Computed values

formula; space group; case; method; refractive index n of the film at 267 nm; optical constant k of the film at 267 nm
LiSr2ReO6 (lithium strontium rhenium oxide); I4/m, no. 87; gap: HSE06, wavelength: 267, period: 108, width: 32, height: 161; r2SCAN with the gap of HSE06, with independent particles; 2.43; 1.41